anti-NiAs-type niobium nitride(10-10) slab, 5.2 Å thick film by rev-vdW-DF2 → work function 3.82 eV; vs measured: NbN (phase not stated): work function = 3.92 eV
diamond cubic Si (space group Fd-3m), (001) surface, 9.6 Å film, hydrogen-capped by SCAN → electron affinity 3.75 eV